Simulation summary

Crystal  Symmetry  System  measured  Theory  Remark  Result
TaNb3N4  P-6m2  Hf substituting for Ta, 1 in 4  -  DFT-PBE  doubtful  density of states within about 0.4 eV of the Fermi level 0.186 states/eV per atom
As2GaIn4Sb3  Cm, #8  (010) facet, 6.7 Å thick layer  -  DFT-r2SCAN  -  ionization energy 4.91 eV
GeSi3W2  P4mm, #99  (110) facet, 9.2 Å thick layer  -  DFT-r2SCAN  -  work function 4.39 eV
Ge2SeTe  R3m, #160  Bi_Te (site 2 of 2), 1/8 substitution  -  revPBE  -  substitution energy 1.07 eV
MoSeTe  P3m1, #156  isolated sheet, 1 ML  -  rVV10  doubtful  ionization energy 5.62 eV
CrBr2  C2/m  sheet, 4 layers  -  DFT (LDA)  not the ground state  largest spin moment on one atom 3.907 μB
rubidium oxide  R-3m, #166  (11-20) facet, 10.7 Å thick layer  -  DFT-PBE  -  theoretical smallest direct gap 0.344 eV
HfTi3  -  (0001) slab, thickness ≈ 9 Å, In substituted for the outermost Hf  -  DFT-r2SCAN  -  theoretical band gap 0.00 eV
MoSi8W3  Cmmm, #65  -  -  PET-MAD-S 1.6 (machine-learned potential)  -  shear modulus (Hill average) 175.1 GPa; Young's modulus (Hill average) 406.7 GPa
Al3Ge2Mo3Si  C2, #5  -  -  PET-OMat-S (machine-learned potential)  -  transverse speed of sound in a polycrystal 3.832 km/s; elastic Debye temperature 514.1 K
B2 CoFe  -  -  -  MEAM (force field)  -  elastic Debye temperature 469.5 K
CeGe2Ni2  I4/mmm, #139  -  -  DFT-r2SCAN  -  density of states within about 0.2 eV of the Fermi level 1.186 states/eV per atom
cubic sodium bismuthide  -  V_Bi^{0}, 32-atom supercell  -  DFT-PBEsol  -  net spin moment of the cell 1 μB; largest spin moment on one atom 0.025 μB
2H-GeSi  -  (11-20) facet, 3.9-Å-thick slab passivated with hydrogen  -  DFT-PBEsol  -  distance between the film's outermost nuclei other than H 1.917 Å; shortest distance between two atoms other than H 2.382 Å
SrNi2Ge2  I4/mmm  (100) surface, 4.1 Å film  -  DFT-PBE  doubtful: it includes the strain energy of another functional's geometry  surface energy 0.94 J/m2
SnZnSi2O6  C2/c  (001) surface, 10.2 Å film  -  DFT-r2SCAN  -  electron affinity 3.04 eV
rock-salt sodium fluoride  Fm-3m, #225  O_F, 1/16 substitution  -  SevenNet-l3i5 (machine-learned potential)  -  substitution energy 4.65 eV
AlN2OTa  Cc, #9  -  -  vdW-DF-cx  -  theoretical smallest direct gap 3.021 eV
N2NiO6  Pa-3, #205  Si_N, 1/8 substitution  -  DFT (LDA)  -  net spin moment of the cell 7 μB; largest spin moment on one atom 1.523 μB
BiSb5Se3Te6  Cm, #8  V_Te^{0} (site 5 of 6), 45-atom supercell  -  r2SCAN+D4  -  theoretical widest gap near the Fermi level 0.351 eV; theoretical gap between filled and empty levels 0.351 eV
CN2Ta3  R32, #155  V_N^{0}, vs. pure elements, 24 atoms/cell  -  revTPSS  doubtful: it includes the strain energy of another functional's geometry  defect formation energy 3.90 eV
BeCaPb2Ti  P4/nmm, #129  (100) facet, 6.7 Å thick layer  -  DFT-PBE  -  density of states within about 0.2 eV of the Fermi level 0.556 states/eV per atom; spin polarisation near the Fermi level -13.84 %; largest spin moment on one atom 0.515 μB
6H-ZnS  P63mc  -  ZnS (sphalerite, F-43m): formation enthalpy -202.9 kJ/mol (298 K)  PET-MAD-S 1.6+D3(BJ) (machine-learned potential)  -  energy of formation -1.06 eV/atom
CuFeMgMo  P4mm, #99  -  -  DFT-PBEsol  -  net moment 0.58 μB/atom
Ge4NbTi  Amm2, #38  (010) facet, 5.6 Å thick layer  -  DFT-r2SCAN  -  work function 4.56 eV
AsIn2P  P-4m2, #115  V_P^{0}, vs. pure elements, 32 atoms/cell  -  DFT-PBE  doubtful: it includes the strain energy of another functional's geometry  defect formation energy 1.94 eV
CrFeCoSi  F-43m  (110) surface, 4.0 Å film  -  DFT-PBE  -  density of states within about 0.2 eV of the Fermi level 1.073 states/eV per atom; spin polarisation near the Fermi level -11.80 %; largest spin moment on one atom 2.351 μB
Ge2SiSn  P3m1, #156  (11-20) facet, 4.1-Å-thick slab passivated with hydrogen  -  DFT-PBE  -  ionization energy 5.42 eV
Ge2STe  Cm, #8  (010) facet, 8.1 Å thick layer  -  DFT (LDA)  -  theoretical band gap 0.88 eV
aluminum nitride  -  Ge_Al in a sheet, 1/16 substitution  -  SCAN  doubtful: the k-mesh, or the interpolation on it, may be too coarse  work function 2.37 eV
cadmium metastannate  C2/m, #12  -  CdSnO3 (phase not stated): bulk modulus 185 GPa  DFT-PBE  -  bulk modulus 88 GPa
Cd2In2NO7Sc2  Pm, #6  mid pair  -  DFT-PBE  doubtful: it includes the strain energy of another functional's geometry  interaction energy of the pair (negative for attraction) 0.110 eV